Calculated properties

rev-vdW-DF2 gives rhombohedral Ti8C5 [R-3m, #166] a top of the phonon spectrum, neglecting LO/TO splitting of 692 1/cm, a zero-point vibrational energy (ZPVE) of 0.073 eV atom⁻¹ and a molar vibrational entropy at 298 K (per mole of formula units) of 202.5 J/(mol K).